DFT results

With DFT-PBEsol, we obtain for Pb4CdTeSSe3 in Pm a mean nearest-neighbour (NN) distance of sulfur for a coordination number of 6 of 2.943 Å and a mean nearest-neighbour (NN) distance of tellurium for a coordination number of 6 of 3.115 Å.

Calculations on Pd4Ba8Te3S in C2/m with DFT-HSE06 yield a mean nearest-neighbour (NN) distance of sulfur for a coordination number of 6 of 3.326 Å and a mean nearest-neighbour (NN) distance of tellurium for a coordination number of 6 of 3.405 Å.

Calculations on Pb4SeTe2S in Cmmm with DFT-r2SCAN yield a mean nearest-neighbour (NN) distance of sulfur for a coordination number of 6 of 3.121 Å.

Calculations on Ge2Sn2SeSTe2 in Pm with DFT-PBEsol yield a mean nearest-neighbour (NN) distance of sulfur for a coordination number of 6 of 2.902 Å and a mean nearest-neighbour (NN) distance of selenium for a coordination number of 6 of 2.927 Å.

With DFT-r2SCAN, we obtain for Sn2Pb6Te5S3 in Cm a mean nearest-neighbour (NN) distance of sulfur for a coordination number of 6 of 3.147 Å and a mean nearest-neighbour (NN) distance of tellurium for a coordination number of 6 of 3.229 Å.

Calculations on MgCa3S3O in Amm2 with DFT-r2SCAN yield a mean nearest-neighbour (NN) distance of sulfur for a coordination number of 6 of 2.795 Å.

With DFT-HSE06, we obtain for Ba5Se2S2Te in Immm a mean nearest-neighbour (NN) distance of sulfur for a coordination number of 6 of 3.287 Å.

With DFT-HSE06, we obtain for SnPb5S6 in P2/m a mean nearest-neighbour (NN) distance of sulfur for a coordination number of 6 of 2.971 Å.

Calculations on YLaNa2Te2S2 in P2/m with DFT-PBEsol yield a mean nearest-neighbour (NN) distance of sulfur for a coordination number of 6 of 3.080 Å and a mean nearest-neighbour (NN) distance of tellurium for a coordination number of 6 of 3.059 Å.

With DFT-HSE06, we obtain for Bi3Ca3As2PS3 in Cm a mean nearest-neighbour (NN) distance of sulfur for a coordination number of 6 of 2.947 Å.

With DFT-HSE06, we obtain for Pb6Te3Se2S in Pmm2 a mean nearest-neighbour (NN) distance of sulfur for a coordination number of 6 of 3.091 Å.

With DFT-r2SCAN, we obtain for Y8Bi2TeS5 in Immm a mean nearest-neighbour (NN) distance of sulfur for a coordination number of 6 of 2.889 Å.

Calculations on Sc4CSe2S in Cmmm with DFT-r2SCAN yield a mean nearest-neighbour (NN) distance of sulfur for a coordination number of 6 of 2.863 Å.

Calculations on Pb8Se3S5 in P2/m with DFT-r2SCAN yield a mean nearest-neighbour (NN) distance of sulfur for a coordination number of 6 of 3.011 Å.